Calculated properties

| compound | theory | remark | result |
|---|---|---|---|
| face-centered cubic Au(110) deposited on orthorhombic Ba$_{2}$ZnSb$_{2}$(010), fit 2 | r²SCAN+rVV10 with HSE06 band edges | this method failed a lab check: a barrier's change between two metals on one substrate | Schottky barrier Φ$_{n}$ 0.332 eV; Schottky barrier Φ$_{p}$ 0.283 eV |
| tetragonal MgF$_{2}$(101)/rhombohedral CdCN$_{2}$(01$\bar{1}$2) junction | r²SCAN+rVV10 | - | ideal work of separation (W$_{sep}$) 0.527 J/m^2; minimum interfacial distance 2.23 Å; interface dipole potential step ΔV 0.738 eV |
| R-3m LaCuO2(01-12) on Pnnm InS(010) | r²SCAN+rVV10 | - | ideal work of separation (W$_{sep}$) 0.949 J/m^2; minimum interfacial distance 2.14 Å; interface dipole potential step ΔV -1.93 eV |
| hexagonal Ru$_{7}$B$_{3}$(0001)/hexagonal WC(11$\bar{2}$0) junction | r²SCAN+rVV10 | - | ideal work of separation (W$_{sep}$) 5.17 J/m^2; minimum interfacial distance 2.04 Å; contact potential difference (CPD) -0.122 eV |